{"compound": "tantalum", "space_group": "Im-3m, No. 229", "system": "interstitial silver (Ag(i)) diffusion", "method": "PBEsol on r2SCAN geometries", "remark": "not checked against measurements", "solution energy at the highest saddle point, relative to bulk Ag [eV]": 5.60}
{"compound": "AlH(CH3)2 + N2H4 → AlH(NH2NH)(CH3) + CH4 (gas-phase protonolysis)", "method": "PW6B95-D3(BJ)//ωB97X-D3(BJ)", "remark": "the same calculation in ωB97M-V missed its lab check on activation energies", "enthalpy barrier at 298 K with respect to the free reactants on the singlet potential energy surface [kJ/mol]": 14.7}
{"compound": "a 2-atom Al cluster on TiN(111), with a full layer of O in the places of the next N", "system": "unreacted with the surface", "method": "r2SCAN+rVV10", "remark": "this method missed its lab check; an idealized termination", "energy of the heaped or upright form less the flat-lying form [eV]": 1.23}
{"compound": "low-cristobalite SiO2(101) (single-silanol coverage: 4.9 nm⁻²)", "system": "band of the torsion of CH3 bonded to C (one mode per cell) at the reacting site after the step O-H* + Mo(NtBu)2(NMe2)2 → O-Mo(NtBu)2(NMe2)* + HNMe2, 1.6 nm² cell", "method": "rev-vdW-DF2", "remark": "such values missed their lab check in r2SCAN+rVV10; the product may have lower forms", "ω_harm [cm⁻¹]": 278}
{"compound": "clean molybdenum (110) surface", "system": "dicarbonyl(methylcyclopentadienyl)(nitrosyl)molybdenum adsorbed on a full inhibitor layer of acetic acid (bound by AcOH → C2H3O* + O* + ½ H2; 3.9 per nm²), 1.54 nm² cell", "method": "transition-state theory on optB88-vdW//r2SCAN+rVV10", "remark": "not checked against measurements; with estimated vibrations", "activation energy for molecular desorption from the Arrhenius equation at 250 °C [eV]": 0.78, "lg(k_des/s⁻¹), molecular desorption, T = 150 °C": 8.5, "lg(k_des/s⁻¹), molecular desorption, T = 250 °C": 10.3, "lg(k_des/s⁻¹), molecular desorption, T = 350 °C": 11.5}
{"compound": "W self-diffusion along the Σ7 (321)[-111] symmetric tilt grain boundary in bcc W", "method": "GGA-PBEsol", "remark": "the same calculation in r2SCAN missed its lab check", "diffusion activation energy along [-111], including any defect formation [eV]": 2.95, "diffusion activation energy along [1-45], including any defect formation [eV]": 3.91, "activation energy difference relative to bulk diffusion, along the easiest direction [eV]": -2.19}
{"compound": "zinc-blende BP", "space_group": "F-43m", "system": "interstitial Al", "method": "r²SCAN", "remark": "a lower state may be missing; the spin is unsure", "unpaired electron number in the q = +3 state": 0.0, "unpaired electron number in the q = +2 state": 1, "unpaired electron number in the q = +1 state": 0.0, "unpaired electron number in the q = 0 state": 1, "m_loc(Al), q = +2, PAW-sphere projection [Bohr magnetons]": 0.06, "m_loc(Al), q = 0, PAW-sphere projection [Bohr magnetons]": 0.04}
{"compound": "CH3C(CH)OH adsorbed on the Ru(10-15) surface", "method": "r2SCAN+rVV10//rev-vdW-DF2", "remark": "the same calculation in rev-vdW-DF2 missed its lab check", "formation energy relative to CH4(g), H2O(g) and H2(g) [eV]": 2.02}